According to hybrid DFT (HSE06), Pb2FeTaO6 (Pmm2) (+1% uniaxial strain along [001]) (remark: not the ground state) has a magnetic moment of 0.50 Bohr magnetons per atom.
At the DFT (LDA) level, Ag2HgSiSe2Te2 (Cm) (Cm order with 58% unlike pairs) (remark: doubtful: it includes the strain energy of another functional's geometry) shows an energy relative to the ordered Fmm2 structure of -4.196 meV atom⁻¹.
At the DFT (PBEsol) level, trigonal francium hafnium hydride (Fr2HfH6) (P-3m1, trigonal) shows a c33 of 17.46 GPa, a c44 of 11.09 GPa, a Poisson's ratio (Hill) of 0.235, an aggregate compressional wave velocity VP of 2.128 km s⁻¹, a transverse wave speed cT in a polycrystalline solid of 1.252 km s⁻¹ and an elastic-constant Debye temperature TD of 154.2 K.
At the HSE12 level, cubic hydrogen fluoride (HF) (Fm-3m, cubic) (at 1.5 GPa) shows a strong optical absorption onset E_onset at 10 μm⁻¹ of 6.369 eV, a spectral reflectance at 589 nm of 8.231 %, a n(589 nm) of 1.805, a k (589 nm) of 0.000, a n(193 nm) of 2.138 and a k (193 nm) of 0.158.
At the mBEEF level, orthorhombic intermetallic SrYMg4Pd2 (Amm2, orthorhombic) shows a N(E) within ~0.2 eV of EF of 0.585 states/eV per atom.
At the hybrid DFT (HSE06) level, ZnSe (P42/mnm) (+1.5% biaxial strain in the (100) plane) shows an average electron effective mass of 0.14 m0. When unstrained ZnSe (cubic, F-43m) is measured, the electron mass is 0.17 m_e.
At the DFT (r2SCAN) level, hexagonal intermetallic NiRu7 (P-6m2, hexagonal) shows an average volume per atom of 13.2 Å3/atom.
At the hybrid DFT (HSE06) level, orthorhombic iron gallium nitride (Fe3GaN) (Cmcm, orthorhombic) (+0.5% biaxial strain in the (001) plane) (remark: doubtful) shows a strain energy per atom of 0.051 meV atom⁻¹ and a mean biaxial stress (tension positive) of 0.200 GPa.
At the SevenNet-0 (machine-learned potential) level, tetragonal strontium lithium germanide (SrLi4Ge3) (P4/mmm, tetragonal) (remark: doubtful: it relaxed to a cell whose proportions differ from the given one's by over 8%) shows an average volume per atom of 20.2 Å3/atom.
At the DFT (r2SCAN) level, monoclinic AlGaNSb (P2/m, monoclinic) shows an average volume per atom of 21.7 Å3/atom.
At the hybrid DFT (HSE06) level, orthorhombic intermetallic PtCoNi14 (Amm2, orthorhombic) shows a magnetic moment of 0.90 Bohr magnetons per atom.
According to PET-MAD-S 1.6 (machine-learned potential), tetragonal calcium tin oxide (Ca3Sn2O7) (I4/mmm, tetragonal) has a lowest optical phonon frequency at Γ (imaginary shown as negative) of -117.5 cm^-1.
According to SevenNet-l3i5 (machine-learned potential), orthorhombic intermetallic MoRu2Co (Pmm2, orthorhombic) has a lowest optical phonon frequency at Γ (imaginary shown as negative) of 63.17 cm^-1.
At the SCAN level, rhombohedral palladium selenide (Pd6Se) (R-3m, rhombohedral) (remark: doubtful: it includes the strain energy of another functional's geometry) shows a formation energy per atom of -0.03 eV per atom.
According to MGGAC, tetragonal CHN (I4mm) (at 1 GPa) (remark: doubtful) has a hole effective mass mh* harmonically averaged over directions of 2.617 m0.
According to DFT (r2SCAN), Al4SiO8 (C2/m) has a formation energy per atom of -3.24 eV per atom.
According to DFT (PBEsol), tetragonal IrRbCsCl4Br2 (I-4m2, tetragonal) (+3.6% biaxial strain in the (001) plane, other dimensions held) has a magnetic moment of 0.11 Bohr magnetons per atom.
According to evGW0@r2SCAN, AgHgSI (Pmma) (+0.8% biaxial strain in the (001) plane) has a theoretical band-gap energy of 2.53 eV.
According to DFT (PBEsol), Be2BO3H (R-3c) (+3% biaxial strain in the (0001) plane, other dimensions held) has a theoretical Eg (direct) of 5.897 eV.
According to PET-OMat-S (machine-learned potential), hexagonal intermetallic TiNiAl (P63/mmc, hexagonal) (remark: without LO-TO splitting) has a highest Γ-point phonon frequency of 348 cm^-1.
At the MACE-MPA-0 (machine-learned potential) level, cubic cobalt nickel aluminum oxide (CoNiAl4O8) (F-43m, cubic) (remark: not the ground state) shows a lowest optical phonon frequency at Γ (imaginary shown as negative) of 174.1 cm^-1.
At the DFT (PBEsol) level, tetragonal intermetallic ZrFePd2 (I4/mmm, tetragonal) shows a formation energy per atom of -0.46 eV per atom.
At the DFT (PBEsol) level, LaCr2SiGeC (P4mm) shows a bulk modulus K of 155 GPa.
At the EAM (force field) level, orthorhombic intermetallic Ti3Co5Al4 (Pmm2, orthorhombic) (remark: doubtful: it relaxed to a cell whose proportions differ from the given one's by over 8%) shows an average volume per atom of 14.5 Å3/atom.